First-principles data

1. NiPd in P-3m1, -2.25% uniaxial strain along [1-100]: PET-OMat-S (machine-learned potential) E_strain 3.399 meV/atom, uniaxial stress (tension positive) -3.584 GPa
2. ZrGe2SiO8 in C2, +3% biaxial strain in the (001) plane, other dimensions held: rigid-ion Morse (force field) E_strain 3.124 meV/atom, average in-plane stress (tensile positive) 0.906 GPa
3. C14 TiFe2, +3% axial strain along [11-20] at fixed cross-section: DFT-PBEsol (remark: doubtful) E_strain 10.19 meV/atom
4. ordered Na0.5Li0.5S in P63/mmc, #194, +3% (0001) biaxial strain: revTPSS E_strain 7.556 meV/atom, average in-plane stress (tensile positive) 2.131 GPa
5. MnPtTe2 in P-3m1, #164, -1.5% [11-20] uniaxial strain: MACE-MPA-0 (machine-learned potential) E_strain -8.573 meV/atom, uniaxial stress (tension positive) 3.315 GPa
6. YLuSi2O7 in C2, #5, +0.75% [010] uniaxial strain: DFT-PBEsol E_strain 0.203 meV/atom, uniaxial stress (tension positive) 0.836 GPa
7. Sn2Ge3Se2Te3 in Cm, +3% biaxial strain in the (001) plane, other dimensions held: DFT-PBEsol E_strain 14.77 meV/atom, average in-plane stress (tensile positive) 2.757 GPa
8. Cd6HgTe7 in R3m, -1.5% uniaxial strain along [0001]: DFT-PBE E_strain 1.220 meV/atom, uniaxial stress (tension positive) -0.700 GPa